Calculated properties

When Heusler TiRu2Ga (Fm-3m) is calculated with hybrid DFT (HSE06), the near-Fermi-level density of states (DOS, window half-width ≈ 0.2 eV) is 0.669 states/eV per atom and the Fermi-surface average of v_F is 3.993 10⁵ m/s.
We ran HSE06+D3(BJ) on Bi3SbS4Te2 (Cm) and found that its effective mass of electrons is 0.37 mₑ.